DFT results

When Pb3ZrTi2O9 in P4/mmm (at 3 GPa) is calculated with HSE, the calculated VBM–CBM gap is 2.7 eV.

We ran r²SCAN on Co$_4$Fe$_3$Ge$_2$ in P-3m1, no. 164 and found that its magnetic moment is 1.5 μB per atom.